First-principles data

Q: What does HSE06 on r2SCAN geometries give for an In atom (neighbours O at 2.07, 2.15, 2.21 and 2.34 Å; nearest metal In at 3.02 Å; 2.2 Å from the defect) with the most spin in its sphere at an O vacancy holding one H (charge 0; as H on metal; the missing O was bonded to 1 In and 3 Zn; nearest metals Zn at 2.0 Å, Zn at 2.0 Å, In at 2.2 Å, Zn at 2.8 Å and In at 3.0 Å) in amorphous mixed oxide of indium, gallium and zinc in the atomic proportions 3:1:1 (remark: not checked against measurements; a learned potential made the glass; it may ionize in a larger cell; this method's Ga and In couplings were 30 to 70% too small in two measured radicals; the isotropic part lacks core polarization; this form is never the stable one in HSE06)?
A: The A_iso(¹¹⁵In) is 2367 MHz, the principal value of A(¹¹⁵In) with the smallest magnitude is 2309 MHz, the principal ¹¹⁵In hyperfine coupling constant of intermediate magnitude is 2314 MHz and the ¹¹⁵In A-tensor principal value (largest by absolute value) is 2477 MHz.